Simulation summary

Calculations on YScIn4Al2N8 [#42] with DFT (PBE) yield an electron effective mass m* of 0.11 m_0.

Calculations on InGaAlP3(11-20) surface [#156] (8.0-Å-thick slab) with HSE06@PBE yield an ionization potential (IP) of 5.91 eV.

Calculations on CaWO4(001) surface [#88] (5.8-Å-thick slab) with HSE06@PBE yield a calculated bandgap of 6.09 eV.

Calculations on Y2Mn2AlSb [#38] with DFT (PBEsol) yield a unit cell dimension a of 5.721 angstrom, a lattice constant b of 3.928 angstrom, a c-axis lattice parameter of 10.86 angstrom, a calculated density of 5.939 g/cm3, an average nearest-neighbor distance of 2.735 angstrom and a minimum atomic pair distance r_min of 2.544 angstrom.

With PW91, we obtain for the (010) surface of BaSbBr [Fdd2] (10.2 Å film) an ionization potential (IP) of 3.47 eV.

Calculations on In2Ga2P3Bi(010) surface [#8] (6.1-Å-thick slab) with DFT-LDA yield an E_vac − E_CBM of 4.83 eV.

With PET-OMat-S (machine-learned potential), we obtain for LaNi2P2(100) surface [#139] (4.0-Å-thick slab) a specific surface energy of 1.18 J/m^2.

With r2SCAN meta-GGA, we obtain for Ge3Si12P [#1] (intermediate defect pair) (remark: doubtful) an E_int of the pair (< 0 for attraction) of -0.003 eV.

With r2SCAN meta-GGA, we obtain for ordered Mg0.5Zn0.5Sn0.5Ge0.5O3 [#146] an E_form of -2.03 eV/atom.

Calculations on ordered Ga0.8Al0.2N(100) surface [#82] (3.5-Å-thick slab) with DFT (PBEsol) yield a specific surface energy of 2.77 J/m^2.

With DFT (PBEsol), we obtain for a neutral Si vacancy defect (Vac_Si) (site 1 of 2) in TaTi3Si4 [#47] (32-atom supercell, referenced to the pure elements) a formation enthalpy of 2.29 eV.

Calculations on PtF4(100) surface [#43] (7.0-Å-thick slab) with DFT (PBEsol) yield an average nearest-neighbor distance of 1.877 angstrom, a slab thickness d between the centres of the outermost atoms of 7.107 angstrom and a minimum atomic pair distance r_min of 1.845 angstrom.

Calculations on C substituting for N (C_N) (next to 3 Al and 1 Sc) in ordered Sc0.5Al0.5N [#156] (1 of 18 replaced) with DFT (PBEsol) yield a calculated largest eigenvalue gap in the neighborhood of the Fermi level of 2.032 eV and a calculated HOMO-LUMO energy gap ΔEHL of 0.857 eV.

Calculations on a (110) film of FeAl (roughly 8 Å in thickness, outermost Al sites occupied by Sn) with DFT (PBE) yield a work function of 4.19 eV.

Calculations on Ge substituting for Bi (site 1 of 2) in ScBi2AlO6 [R3] (1 in 6) with DFT (PBEsol) yield a unit cell dimension a of 5.489 angstrom, a c-axis lattice parameter of 13.90 angstrom, a ⟨d⟩ from the doped site to its 6 NNs of 2.191 angstrom and a change in cell volume per atom of -1.161 %.

Calculations on NiCu5 [#65] with DFT (PBEsol) yield a N(E) within ~0.2 eV of EF of 0.378 states/eV per atom.

Calculations on BaAg2SnS4(001) surface [#23] (4.2-Å-thick slab) with DFT (PBE) yield a specific surface energy of 0.24 J/m^2.

With DFT (PBE), we obtain for Mg2AlTaO6 [#225] an E_form of -2.48 eV/atom.

With DFT (PBE), we obtain for hexagonal Ni3Sn(0001) surface (10.6-Å-thick slab) a specific surface energy of 1.36 J/m^2.

Calculations on ordered Hf0.5Zr0.5O2(100) surface [#59] (7.2-Å-thick slab) with rev-vdW-DF2 yield an ionization potential (IP) of 6.22 eV.

With DFT-LDA, we obtain for the (100) surface of SiGeN2O [P21] (19.1 Å film) a specific surface energy of 1.92 J/m^2.

With DFT (PBEsol), we obtain for I substituting for Se (I_Se) in pyrite-type ZnSe2 (1 of 16 replaced) a total spin moment per cell of 1 Bohr magnetons and a maximum site-projected spin moment of 0.242 Bohr magnetons.

With PBE+D3(BJ)+SOC, we obtain for chalcopyrite CuAlS2 a calculated bandgap of 1.64 eV. When CuAlS2 (I-42d) is measured, the band gap is 3.5 eV (chalcopyrite, 298 K).

Calculations on a sheet of BiPTa2O4S4 [#8] (1-layer slab) with HSE06 hybrid DFT (remark: doubtful) yield an ionization potential (IP) of 6.96 eV.

With DFT (PBEsol), we obtain for Li7Mg [#187] a N(E) within ~0.4 eV of EF of 0.451 states/eV per atom.

With DFT (PBE), we obtain for TiMoGe2(010) surface [#187] (9.1-Å-thick slab) a N(E) within ~0.2 eV of EF of 0.873 states/eV per atom.

Calculations on YAl3O6 [#8] with HSE06@PBE yield a calculated bandgap of 5.64 eV.

Calculations on the (110) surface of Ti2AgIn [P4mm] (9.3 Å film) with optB88-vdW yield a work function of 3.99 eV.

With SevenNet-0 (machine-learned potential), we obtain for MoTa2VO8 [#8] a ΘD (elastic) of 335.4 K.

Calculations on a (0001) film of Ba3GaN3 (thickness t ≈ 8 Å (ordered-cell indices)) with PW91 yield a calculated bandgap of 0.63 eV.

Calculations on a neutral Se vacancy defect (Vac_Se) in MnSe [#166] (simulation box of 28 atoms) with DFT (PBE) yield a calculated largest eigenvalue gap in the neighborhood of the Fermi level of 0.471 eV and a calculated HOMO-LUMO energy gap ΔEHL of 0.471 eV. Experimentally, undoped MnSe (NaCl type, Fm-3m) has a band gap of 2.5 eV.

Calculations on MgLu2Ga [Fm-3m] with DFT (PBEsol) yield a N(E) within ~0.2 eV of EF of 0.610 states/eV per atom and an average Fermi velocity of 3.769 10⁵ m/s.